First-principles data

* supported Pd_4 cluster on NH2- and NH-covered β-Si3N4(10-10) (4.5 and 4.5 per nm², respectively), most stable 3D or vertical isomer: r2SCAN+rVV10 shortest Pd-Pd distance in the cluster 2.52 Å, distance to the nearest surface H atom 2.17 Å, qB(cluster) -0.15 e, Hirshfeld-partitioned net spin moment on the supported cluster 1.9 μB, E_adh (vs. isolated cluster at its as-adsorbed geometry, positive if bound) 3.34 eV